Computed values

[DFT-r2SCAN] Zn15In (No. 187): mass density = 7.32 g/cm³